DFT results

1. intermetallic PrAg2In (Fm-3m, cubic): r²SCAN mean Bader basin volume V_Bader of Pr 20.4 Å³, mean Bader basin volume V_Bader of Ag 23.0 Å³, mean Bader basin volume V_Bader of In 24.0 Å³
2. K3LaP2S8 (P21/c): r2SCAN+rVV10 K 3p electron count per atom (filled states) 6.0, centre of gravity of the occupied K 3p states with respect to the top of the valence band -12.92 eV, La 5d electron count per atom (filled states) 1.7, La 4f electron count per atom (filled states) 0.2, centre of gravity of the occupied La 4f states with respect to the top of the valence band -1.20 eV, P 3p electron count per atom (filled states) 2.8
3. YZnB5O10 (P2_1/c, monoclinic): r²SCAN ΔH_f -2.73 eV/atom
4. indium tin telluride In2SnTe (I-42d, tetragonal): r2SCAN+rVV10 electron effective mass for density of states calculations 0.016 m0, N_c at 300 K 5e+16 cm^-3, energy offset of the second conduction band from the first 1.30 eV, effective hole mass 0.47 m0, density-of-states mass m_d* for holes 1.1 m0, hole effective density of states (Nv) at 300 K 3e+19 cm^-3
5. lanthanum copper manganese selenide LaCuMnSe3 (P2_1/m, monoclinic): r²SCAN Cu quadrupolar coupling magnitude 5.31 MHz, highest pure quadrupole resonance frequency of copper 2.67 MHz, V_zz at the Mn nucleus -1.74 ×10²¹ V/m², (V_xx − V_yy)/V_zz at the Mn site 0.29, Mn quadrupolar coupling magnitude 13.9 MHz, highest pure quadrupole resonance frequency of manganese 4.09 MHz
6. C17H11BCl2F2N2O2 (P-1, triclinic): r2SCAN+rVV10 V_zz at the B nucleus -0.132 ×10²¹ V/m², (V_xx − V_yy)/V_zz at the B site 0.11, B quadrupolar coupling magnitude 0.129 MHz, highest pure quadrupole resonance frequency of boron 0.065 MHz
7. intermetallic LaMg11In (C2/m, monoclinic): r²SCAN imaginary part of the interband dielectric function at 0.5 eV 73, imaginary part of the interband dielectric function at 0.75 eV 67, imaginary part of the interband dielectric function at 1 eV 61, imaginary part of the interband dielectric function at 1.25 eV 60, imaginary part of the interband dielectric function at 1.5 eV 43, imaginary part of the interband dielectric function at 2 eV 19
8. Sc2FeRu2Rh3B2 (Pbam, orthorhombic): r²SCAN Rh 4d electron count per atom (filled states) 8.2, occupied Rh 4d band center relative to the Fermi level -3.16 eV, B 2p electron count per atom (filled states) 2.5, occupied B 2p band center relative to the Fermi level -4.24 eV
9. Sc8P3NS4 (R-3m, rhombohedral): r²SCAN C_abs/V of a small sphere in water (400–700 nm) 13 μm²/μm³, C_abs/V of a small sphere in water (700–1350 nm) 20 μm²/μm³
10. potassium scandium neptunium sulfide K3Sc3NpS8 (R-3m, rhombohedral): r2SCAN+rVV10 electron effective mass for density of states calculations 7.4 m0, N_c at 300 K 5.1e+20 cm^-3, CB1–CB2 separation within the CBM spin channel 0.05 eV, effective hole mass 8.3 m0, density-of-states mass m_d* for holes 7.9 m0, hole effective density of states (Nv) at 300 K 5.6e+20 cm^-3
11. SiICl2 (C2/m): r2SCAN+rVV10 shifted to the HSE06 gap refractive index (589 nm, 36° from c) 1.75, n (E ∥ b, λ = 589 nm) 1.79, refractive index at 589 nm in a direction 17° from the a axis 1.99
12. intermetallic Fe2Al (I4/mmm, tetragonal): r²SCAN mean Bader basin volume V_Bader of Fe 14.5 Å³, mean Bader basin volume V_Bader of Al 8.1 Å³